{"compound": "MoSe", "space_group": "P6₃/m, hexagonal", "method": "r2SCAN+rVV10", "ρ_calc [g/cc]": 6.39, "crystal binding energy relative to isolated atoms [eV atom⁻¹]": 4.82, "Fermi-level density of states [per eV per atom]": 0.537}